First-principles data

When a neutral nitrogen interstitial defect in Ga6RhY2 (No. 147) (27-atom cell) is calculated with r2SCAN+rVV10, the density of states within about 0.4 eV of the Fermi level is 0.393 states/eV per atom.
When In2GeSTe2 (Fmm2) is calculated with r2SCAN, the density of states within about 0.4 eV of the Fermi level is 0.365 states/eV per atom.
When the neutral oxygen self-interstitial in Sc2LaO4 (No. 227) (56-atom cell) is calculated with r2SCAN (remark: doubtful: the average over energy may be far from the value at the Fermi level itself, and can even change the other way), the density of states within about 0.4 eV of the Fermi level is 0.187 states/eV per atom.
When germanium substituting for tellurium in CdI2-type hafnium ditelluride (1 in 18) is calculated with LDA (remark: doubtful), the density of states within about 0.4 eV of the Fermi level is 0.323 states/eV per atom.
When indium substituting for molybdenum in molybdenum phosphide (No. 156) (1 in 18) is calculated with r2SCAN+rVV10, the density of states within about 0.4 eV of the Fermi level is 0.368 states/eV per atom.
We ran r2SCAN on Ge7Si3C4 (No. 8) and found that its density of states within about 0.4 eV of the Fermi level is 0.136 states/eV per atom.
We ran rev-vdW-DF2 on Pd7Au (Fm-3m) and found that its density of states within about 0.4 eV of the Fermi level is 1.528 states/eV per atom.
We ran HSE06 on a neutral missing cobalt atom (site 3 of 3) in NiCo3V2Si6 (No. 160) (36-atom cell) and found that its density of states within about 0.4 eV of the Fermi level is 0.265 states/eV per atom.
When lead substituting for nickel in B20 nickel monosilicide (No. 198) (6.25% Pb) is calculated with PBEsol, the density of states within about 0.4 eV of the Fermi level is 0.342 states/eV per atom.
We ran r2SCAN on zirconium substituting for titanium (next to 4 Ga and 8 Ti) in GaTi2 (No. 63) (1 in 24) and found that its density of states within about 0.4 eV of the Fermi level is 0.953 states/eV per atom.
When a neutral Ti-on-Al antisite in ScTiCu4Al2 (Fddd) (32-atom cell) is calculated with HSE06, the density of states within about 0.4 eV of the Fermi level is 0.323 states/eV per atom.
When a neutral aluminum antisite on the cobalt site (6-fold site) in Al5Co2 (No. 194) (28-atom cell) is calculated with r2SCAN, the density of states within about 0.4 eV of the Fermi level is 0.305 states/eV per atom.
We ran SG4 on gallium substituting for tungsten (next to 6 Se) in W3NbS2Se6 (No. 44) (1 in 6) and found that its density of states within about 0.4 eV of the Fermi level is 0.488 states/eV per atom.
When CuNi2Co7 (No. 156) is calculated with LDA (VWN), the density of states within about 0.4 eV of the Fermi level is 1.025 states/eV per atom, the spin polarisation near the Fermi level is -55.12 % and the largest spin moment on one atom is 1.632 μB.
When MoWSi4C6 (No. 156) is calculated with HISS, the density of states within about 0.4 eV of the Fermi level is 0.208 states/eV per atom.
When IrFe14V (No. 65) is calculated with PBEsol (remark: doubtful), the density of states within about 0.4 eV of the Fermi level is 0.834 states/eV per atom, the spin polarisation near the Fermi level is 15.10 % and the largest spin moment on one atom is 2.434 μB.
We ran HSEsol on platinum substituting for copper (next to 10 Cu and 2 Rh) in Cu8Rh (No. 139) (1 in 24) and found that its density of states within about 0.4 eV of the Fermi level is 0.311 states/eV per atom.
When copper substituting for nickel (site 2 of 7) in Ni7CoGe4 (No. 6) (1 in 14) is calculated with r2SCAN, the density of states within about 0.4 eV of the Fermi level is 0.476 states/eV per atom.
We ran r2SCAN on zinc substituting for indium (site 1 of 4) in In5Rh (No. 51) (1 in 20) and found that its density of states within about 0.4 eV of the Fermi level is 0.349 states/eV per atom.
When Pd8Pt11FeMg8 (No. 8) is calculated with PBEsol, the density of states within about 0.4 eV of the Fermi level is 0.599 states/eV per atom, the spin polarisation near the Fermi level is -11.34 % and the largest spin moment on one atom is 3.135 μB.
When the neutral palladium self-interstitial in Pd3S4 (No. 227) (56-atom cell) is calculated with rMS-RPBEl, the density of states within about 0.4 eV of the Fermi level is 0.402 states/eV per atom.
We ran MS-PBEl on zinc substituting for silver in Ag2Ba (No. 65) (1 in 16) (remark: doubtful) and found that its density of states within about 0.4 eV of the Fermi level is 0.440 states/eV per atom.
We ran WC on Nb3Ta4 (No. 12) and found that its density of states within about 0.4 eV of the Fermi level is 1.357 states/eV per atom.
When BaNi2Ga2 (I4/mmm) is calculated with PBEsol, the density of states within about 0.4 eV of the Fermi level is 0.678 states/eV per atom.
When oxygen substituting for selenium (site 3 of 4) in 4H(a)-tantalum diselenide (12.5% O) is calculated with r2SCAN+rVV10, the density of states within about 0.4 eV of the Fermi level is 0.627 states/eV per atom.
When TaTiHf2N (No. 123) is calculated with r2SCAN, the density of states within about 0.4 eV of the Fermi level is 0.650 states/eV per atom.
We ran LDA on a neutral boron interstitial defect in GaTi3N2 (No. 194) (48-atom cell) and found that its density of states within about 0.4 eV of the Fermi level is 0.444 states/eV per atom.
We ran r2SCAN+SOC on a neutral In-on-Ru antisite (next to 6 Ru and 8 Ta) in Ta2Ru3In (P4/mmm) (24-atom cell) and found that its density of states within about 0.4 eV of the Fermi level is 0.740 states/eV per atom.
When Al3CoSc2 (No. 194) is calculated with HSE06, the density of states within about 0.4 eV of the Fermi level is 0.359 states/eV per atom.
When L12 Rh3Ti is calculated with r2SCAN+SOC, the density of states within about 0.4 eV of the Fermi level is 0.835 states/eV per atom.
We ran BEEF-vdW on a neutral manganese antisite on the silver site in AgPd9Mn2 (No. 123) (48-atom cell) and found that its density of states within about 0.4 eV of the Fermi level is 0.880 states/eV per atom, its spin polarisation near the Fermi level is -9.47 %, its net spin moment of the cell is 45.05 μB and its largest spin moment on one atom is 4.046 μB.
When zinc substituting for cobalt (site 1 of 2) in Co2Y5Si (No. 69) (1 in 8) is calculated with HSE06, the density of states within about 0.4 eV of the Fermi level is 0.653 states/eV per atom.